Task: estimate the HSE12 result for Pb2ScBiO6 (R-3) (+1.5% uniaxial strain along [0001], other dimensions held).
Answer: calculated band gap E_g 3.14 eV

Q: What does r2SCAN+rVV10 give for OsS2I12 (C2/m) (remark: doubtful: the gap is so narrow that the bands may be inverted)?
A: The electron effective mass m* is 0.98 m₀.